First-principles data

## orthorhombic Sr₂CdAsSb in No. 36, biaxial ε_∥ = +1%, (010) plane
PET-OMat-S (machine-learned potential) results
remark: without LO-TO splitting
highest phonon wavenumber at q = 0 (without LO–TO splitting): 154 cm^-1